First-principles data

an O vacancy with added F near the interface of amorphous HfO2 on amorphous SiO2 (model 2), 1.0 Å into the amorphous HfO2 from interface 1 by HISS (remark: one site in one model; shallow levels aren't counted) => charge state stable throughout the band gap of amorphous HfO$_2$ 1 e